First-principles data

When monoclinic gallium antimonide (GaSb11) (Cm, #8) is calculated with GGA-PBEsol, the avg. NN distance at the Sb site (8 neighbors) is 3.358 Å.

We ran GGA-PBE on monoclinic manganese iron antimonide (Mn3FeSb4) (P2/m, #10) and found that its avg. NN distance at the Sb site (8 neighbors) is 2.919 Å.

When monoclinic gold indium antimonide (Au3In2Sb) (C2/m, #12) is calculated with GGA-PBEsol, the avg. NN distance at the Sb site (8 neighbors) is 2.942 Å.